Simulation summary

orthorhombic BiNiO3 in Pnma, +3% biaxial strain in the (001) plane, other dimensions held; PBE; near-Fermi-level density of states (DOS, window half-width ≈ 0.4 eV): 0.506 states/eV per atom